According to r2SCAN+rVV10//rev-vdW-DF2, the reaction Ru(cod)(CO)3* → Ru(CO)3* + cod* on Ru(0001) (cod: 1,5-cyclooctadiene) (remark: the same calculation in rev-vdW-DF2 missed its lab check) has an apparent activation energy relative to the gas-phase reactant of -2.57 eV.
According to r2SCAN+rVV10//rev-vdW-DF2, the dissociation of adsorbed N2H4 into 2 adsorbed NH2 on Mo(110) at a Cp precoverage of 2.3 nm⁻² (periodic surface cell of 1.75 square nanometres) (remark: the same calculation in rev-vdW-DF2 missed its lab check on clean surfaces' barriers; any barrier to entering the layer is left out) has an apparent activation energy relative to the gas-phase reactant of -1.06 eV.